First-principles data

Q: What does r²SCAN give for YInGaAlSb$_4$ in Pm (remark: doubtful)?
A: The direction-averaged optical dielectric constant is 12.11 and the n$_{avg}$ (long-wavelength limit, mean over directions) is 3.480.